The reaction Si-H + H2 → Si-H + H2 of one molecule with one Si-H bond in hydrogenated amorphous silicon carbonitride (SiCN:H) with 21% H (modelled as Si46N32C26H28) (at one 1.46 Å bond picked as typical, with the attacked Si bonded to 1 H and 3 N, and the leaving H to 1 Si) was studied in r2SCAN+rVV10 (remark: this method missed its lab check on reaction energies; the glass is a bond-switching model; this glass's gap and easiest reactions may be those of defects; an exchange, so it measures only a rearrangement of the glass), where its reaction energy (relative to the gas-phase molecule and pristine glass, by-product in the gas phase, negative if exothermic) equals 0.00 eV.
The recoil ejection of Si(OH) from the surface of Si0.5Ge0.5(100) with Si–Ge dimers carrying OH on the Si and H on the Ge, the Si end alternating from side to side along the row (kick along the outward normal to the group Si(OH) as a whole, which has 2 Si-Ge and 1 Si-Si bonds to the surface and whose Si lies 2.13 Å below the highest atom, 1.22 nm² cell at 0 K, one trajectory after a recoil of 8.098 eV) was studied in r2SCAN molecular dynamics, where its restoring force on Si(OH) at 103.3 fs equals 0.50 eV/Å and its restoring force on Si(OH) at 128.52 fs equals 0.39 eV/Å.
Within r2SCAN molecular dynamics, one impact of a neutral 25 eV O atom on clean Cu(111) surface (normal incidence, impact parameters 0.71 and 1.90 Å to two top-layer Cu atoms, slab at 0 K, depth measured from the topmost host atom, positive inward) (remark: the total energy wasn't well conserved; one trajectory, not a mean) is found to have a total kinetic energy of the slab atoms after 20.6 fs of 9.07 eV, a total kinetic energy of the slab atoms after 26 fs of 11.63 eV, a total kinetic energy of the slab atoms after 30.9 fs of 11.10 eV, a total kinetic energy of the slab atoms after 36 fs of 9.58 eV, a total kinetic energy of the slab atoms after 46.4 fs of 7.70 eV and a total kinetic energy of the slab atoms after 51.9 fs of 7.28 eV.
Within PBEsol on HSE06 geometries, a palladium-for-germanium substitution (Pd_Ge) in rutile GeO2 in #136 (charge -1, spin 1/2, about C2h symmetry, nucleus: Ge with 6 O at 1.86 to 1.92 Å, 3.43 Å from the atom with the most spin, mean of 2 alike) (remark: rough, as it's sensitive to the k-mesh; the isotropic part lacks core polarization) is found to have an isotropic ⁷³Ge hyperfine constant of -5.27 MHz and a ⁷³Ge axial hyperfine parameter b (defined by A∥ = a + 2b) of -0.12 MHz.